Simulation summary

When Co5Al7 in Amm2 (+3% shear strain between [100] and [010]) is calculated with PBEsol, the mean nearest-neighbour distance is 2.409 Å, the shortest Al–neighbor distance in the first coordination shell is 2.349 Å and the distance from Al to its farthest first-shell neighbor is 2.876 Å.

We ran GW (G0W0 from PBEsol) on ordered Sn0.5GeSi1.5N4 in No. 9 and found that its calculated bandgap energy is 4.27 eV.